Calculations on triclinic LiGaGeSeS3 [P1] with r²SCANh yield a theoretical bandgap of 3.6 eV.
With HISS, we obtain for rhombohedral CaGeIn4O8 [R3m] a theoretical bandgap of 2.4 eV.
With DFT-HSE06, we obtain for tetragonal NaAg4Cl5 [I4/mmm] (ε_[001] = +0.75%, uniaxial) a theoretical bandgap of 2.6 eV.
With HSE12s, we obtain for monoclinic GeSi4C [Cm] a theoretical bandgap of 0.0 eV.
Calculations on cubic dicobalt silicide (Co2Si) [Fm-3m] (constrained to the Ir2Si lattice) with PBEsol+DMFT yield a theoretical bandgap of 0.0 eV. As measured, unstrained Co2Si (Pnma) has a band gap of 0 eV (metallic, no gap).
Calculations on rhombohedral ordered Cd0.25Zn0.75S0.75Se0.25 [R3m] (shear strain of +3% between the [0001] and [11-20] directions) with B3PW91 yield a theoretical bandgap of 2.6 eV.
With DFT-r2SCAN, we obtain for orthorhombic Sn2V2CGe3 [Pmm2] (constrained to the Sn2Si2CGe3 lattice) a theoretical bandgap of 0.0 eV.
Calculations on VSi [P213] with MGGAC yield a theoretical bandgap of 0.0 eV.
Calculations on tetragonal LaRu2SiAs [I4mm] (P = 6 GPa) with DFT-HSE06 yield a theoretical bandgap of 0.0 eV.
Calculations on rhombohedral ordered Mg0.5Zn0.5Te [R3m] with DFT (LDA) yield a theoretical bandgap of 1.2 eV.
Calculations on trigonal MgBe5S2Te4 [P3m1] with TPSSh yield a theoretical bandgap of 1.4 eV.
With evGW0@r²SCAN, we obtain for rhombohedral SrMgS2O8 [R-3] (constrained to the BaMgS2O8 lattice) a theoretical bandgap of 9.2 eV.